DFT results

interstitial H in a non-crystalline In-Ga-Zn mixed oxide (In:Ga:Zn = 10:1:1 by moles of metal) by DD-PBE0 + transition-state theory with r2SCAN prefactors (remark: a learned potential made the glass; the activation energy is too high, to judge by measurements) → sample-to-sample spread (σ) of the diffusion activation energy E_a, q = +1, over 100–400 °C 0.21 eV
initially bare bixbyite In2O3(111), after replacing 1.7 O per nm² by 2 F each, 1.78 nm² cell by r2SCAN+rVV10 → mean net atomic charge (Bader) before modification, surface In that gains 1 added F neighbors 1.92 e, mean Bader charge of surface In bonded to 1 added F, after modification 1.97 e, mean In–O back-bond length before modification, for back bonds that stay intact, surface In bonded to 1 of the added F 2.196 Å, mean In–O back-bond length after modification, intact back bonds of surface In bonded to 1 added F 2.190 Å
gaseous TeH(SiH3) by PBE0-D3(BJ) → dipole moment of the molecule, μ 0.57 D, HOMO eigenvalue -6.57 eV, calculated H-L gap 5.69 eV, zero-point energy (ZPE) 82.1 kJ mol⁻¹, standard absolute molar entropy, 298 K 298 J/(mol K), strongest infrared absorption peak, harmonic wavenumber 882 1/cm
diamond (C), As_C, charge state +1, free-carrier scattering neglected by HSE06 (partly with r2SCAN force constants) + T-matrix and Boltzmann transport (remark: the same calculation in r2SCAN missed its lab check on dopants that give free carriers; rough, as it's largely extrapolated to long waves; from a small supercell, whose images affect the defect strongly) → 300 K lattice thermal conductivity at a defect density of 1E21 cm-3 191 W m-1 K-1
vacancy-compensated Ba-doped Pca2₁ HfO2, Ba on 3.12% of cation sites and vacancies on 1.56% of O sites, (111) thin film under -3% epitaxial strain, equal biaxial, one Hf31BaO63 SQS supercell, single-domain, Cartesian 1 along the longest lattice vector of the polar cell, 3 along +P with fluorite as the zero of polarization by r²SCAN (remark: not checked against measurements) → C11 435 GPa, C22 395 GPa, C33 383 GPa, C23 131 GPa, C13 137 GPa, C12 174 GPa
single Ru_Si defect 4.6 Å beneath the Si-terminated NiSi2(111) surface, off-site relaxation of Ru by r2SCAN+rVV10 on rescaled rev-vdW-DF2 geometries (remark: the same calculation in rev-vdW-DF2 missed its lab check on pure metals) → reaction energy ΔE for host + Ru(s) → Ru-substituted host + Si(s) 0.27 eV
rock salt Al0.83Sc0.17N with In on 8.33% of the cation sites, stress-free, one quasi-random Al36Sc8In4N48 cell by GGA-PBEsol (remark: the same calculation in r2SCAN+rVV10 missed its lab check) → energy relative to the wurtzite phase 192.8 meV per formula unit
clean silicon (100) surface with p(2×2) ordering of buckled dimers, reaction B2H6 → B2H5* + H*, slab cell with a surface area of 1.18 nm² by HSE06-D3(BJ)//r2SCAN+rVV10 (remark: not checked against measurements; other bonds change too) → final-state energy with products adsorbed, relative to reactants at infinite separation -1.91 eV
TiHNCl* → TiNCl* + H* on N/Ti-terminated TiN(100) by r2SCAN+rVV10//rev-vdW-DF2 (remark: this method puts whole depositions too far uphill) → surface reaction energy ΔE, each adsorbate in its own cell 1.12 eV
decomposition of surface-bound Al(N(CH3)3) to an adsorbed aluminum atom and adsorbed N(CH3)3 on the tungsten (110) surface by harmonic transition-state theory on rev-vdW-DF2 (remark: this method missed its lab check on barriers; the barrier may be too low, as DFT didn't follow the whole path) → base-10 logarithm of the forward reaction rate constant in s⁻¹ at 200 °C 3.0, base-10 logarithm of the forward reaction rate constant in s⁻¹ at 300 °C 4.8, base-10 logarithm of the forward reaction rate constant in s⁻¹ at 400 °C 6.0, log10 of the backward rate constant in site⁻¹ s⁻¹ at 300 °C and unit coverages 7.6
clean TiN(100) versus NH2/NH-terminated amorphous Si3N4 (4.3 and 4.3 nm⁻², respectively), initial uptake of tricarbonyl(trimethylenemethane)ruthenium after the inhibitor pyrrole (100 Pa; a layer with a one-molecule gap in each cell wherever it stays), P_prec = 10 Pa by transition-state theory on optB88-vdW//r2SCAN+rVV10 (no better than guessing on published processes) (remark: r2SCAN+rVV10 missed its lab check on sticking probabilities; first steps on ideal surfaces, not a film's selectivity; one patch of a glass that a learned potential made; the limits are for a further step that takes 1 s or no time; the slab has a lower form; this approach missed its lab check on selectivity; uptake on Si3N4 is rough; uptake on TiN(100) is rough) → lower limit of the base-10 logarithm of the rate of uptake on TiN(100) relative to that on Si3N4 at 150 °C -3.6, lower limit of the base-10 logarithm of the rate of uptake on TiN(100) relative to that on Si3N4 at 250 °C -2.9, lower limit of the base-10 logarithm of the rate of uptake on TiN(100) relative to that on Si3N4 at 350 °C -2.4, upper bound of the log10 uptake-rate ratio of TiN(100) to Si3N4 at 150 °C 11.8, upper bound of the log10 uptake-rate ratio of TiN(100) to Si3N4 at 250 °C 7.3, upper bound of the log10 uptake-rate ratio of TiN(100) to Si3N4 at 350 °C 6.2
α-cristobalite SiO2 (101) with silanol number α_OH = 4.9 nm⁻² (single silanols), S atom (in C2H7HfO2S; bonded to H and Hf; accepting an H bond from O) of the adsorbed product of the step O-Hf(OMe)3* + H2S → O-Hf(OMe)2(SH)* + MeOH (earlier: Hf(OMe)4 monomer binds at O-H and loses OMe as MeOH), at a coverage of 0.61/nm² by r2SCAN ΔSCF on r2SCAN+rVV10 geometries (remark: its lab check passed, but had no case like this; the product may have lower forms) → S 2p3/2 XPS peak position on a binding-energy scale zeroed at the adsorbate-free surface's vacuum level and calibrated with one measured line 168.00 eV
amorphous In-Ga-Zn oxide (In:Ga:Zn = 1:3:2), O atom (bonded to 3 Ga; 2.72 Å from the defect) at interstitial H (charge +1; as a hydroxyl; nearest metals Ga at 2.3 Å, Zn at 2.4 Å, Ga at 3.3 Å, Zn at 3.3 Å and Zn at 3.4 Å) by r²SCAN (remark: such values missed their lab check; a learned potential made the glass) → ¹⁷O NMR quadrupolar coupling parameter C_Q 5.72 MHz, EFG asymmetry parameter η 0.17
Ti(NH3) + Cl⁻ channel of DEA to gaseous TiCl(NH3) by B2GP-PLYP-D3(BJ)//ωB97X-D3(BJ) (remark: not checked against measurements; a ground state's spin is unsure) → 0 K thermochemical threshold energy 1.25 eV
the gas-phase reaction P(NEtMe)3 → P(NEtMe)2 + NEtMe by a collision-limit estimate on r2SCAN-D4//PBE0-D3(BJ) (remark: not checked against measurements) → upper-bound log10 k(p→∞) at 200 °C, with k in s⁻¹ -6.6, upper-bound log10 k(p→∞) at 300 °C, with k in s⁻¹ -1.8, upper-bound log10 k(p→∞) at 400 °C, with k in s⁻¹ 1.6
first intermediate in the aqueous cleavage of the Si-O bond of Si(OH)2F-OSiH3 (a cluster model of SiO2) by water (helped by H2PO4⁻), 3 further explicit waters, etchant at 1 mol/L, associative path; at this point: adduct by B3LYP-D4/C-PCM → internuclear distance of the scissile Si–O bond to the leaving group 1.653 Å
OH-terminated amorphous InGaZnO4 (6.9 OH nm⁻²), C atom (in C11H24N3Zr; bonded to 3 H and N; one of 6 alike) of reacted ZrCp(NMe2)3 (turned into C11H24N3Zr (with H from the slab, on Ga and O)), at a coverage of 0.86/nm² by HSE06 ΔSCF on r2SCAN+rVV10 geometries (remark: not checked against measurements; one small patch, and a learned potential made the glass; the surface is metastable, as it has a lower form; other products may be lower) → shift in C 1s binding energy from that of C bonded to 3 H and N in tris(dimethylamido)cyclopentadienylzirconium vapour 0.46 eV
conversion of one MoF6(g) with 3 CH3OH(g) to Mo(s), releasing 3 HCHO(g) and 6 HF(g) by RPBE//rev-vdW-DF2 (remark: this method missed its lab check, putting depositions too far uphill) → ΔE_elec of reaction 4.38 eV, Gibbs free energy of reaction at 200 °C and 1 bar partial pressure of each gas 0.61 eV, Gibbs free energy of reaction at 300 °C and 1 bar partial pressure of each gas -0.09 eV, Gibbs free energy of reaction at 400 °C and 1 bar partial pressure of each gas -0.78 eV
ZrH2⁺ formation from gas-phase ZrH2Cl (e⁻ + ZrH2Cl → ZrH2⁺ + Cl + 2e⁻) by ωB97M-V//ωB97X-D3(BJ) (remark: not checked against measurements; a structure keeps a stray imaginary mode) → 0 K thermochemical threshold energy 12.22 eV
CH2CC* → CHCC* + H* on Al/Sc-terminated Al3Sc(111) by rev-vdW-DF2 (remark: not checked against measurements) → surface reaction energy ΔE, each adsorbate in its own cell -0.36 eV
the third intermediate in the aqueous cleavage of the Ge-Si bond of Ge(OH)2F-SiH3 (a cluster model of SiGe) by HF2⁻, 3 further explicit waters, etchant at 1 mol/L, associative path; at this point: with the bond broken and a new group on the center by B3LYP-D4/C-PCM → internuclear distance of the scissile Ge–Si bond to the leaving group 6.119 Å
C-type Y2O3, F_O, charge 0, spin 1/2, about C1 symmetry, nucleus: O with 4 Y at 2.21 to 2.29 Å, 4.32 Å from the atom with the most spin by r2SCAN on HSE06 geometries (remark: this charge is never the stable one; in a test radical the isotropic part was over 25% off the all-electron value) → isotropic part of the ¹⁷O hyperfine tensor -16.1 MHz, axial component of the ¹⁷O hyperfine tensor, (A∥ − A_iso)/2 -3.86 MHz
non-crystalline In–Ga–Zn oxide with [In]:[Ga]:[Zn] = 2:3:1, In atom (neighbours O at 2.07, 2.09, 2.14, 2.15 and 2.46 Å; nearest metal In at 3.27 Å; 4.1 Å from the defect) at an O vacancy holding one H (charge 0; as H on metal; the missing O was bonded to 2 Ga and 1 Zn; nearest metals Zn at 2.1 Å, In at 2.1 Å, In at 2.5 Å, Ga at 3.2 Å and Ga at 3.6 Å) by LAK on r2SCAN geometries (remark: not checked against measurements; a learned potential made the glass; the isotropic part lacks core polarization; this form is never the stable one in HSE06) → ¹¹⁵In hyperfine tensor average (A_xx + A_yy + A_zz)/3 69.8 MHz, ¹¹⁵In hyperfine interaction along the principal axis of weakest coupling 69.3 MHz, principal ¹¹⁵In hyperfine coupling constant of intermediate magnitude 69.5 MHz, strongest principal hyperfine coupling to the indium-115 nucleus 70.7 MHz
amorphous Al2O3 surface with an OH density of 7.2 nm⁻², iodoethane adsorbed, slab cell with a surface area of 1.11 nm² by rev-vdW-DF2//r2SCAN+rVV10 (remark: not checked against measurements; one patch of a glass that a learned potential made; the slab has a lower form) → molecular ΔE_ads (negative for binding) -0.60 eV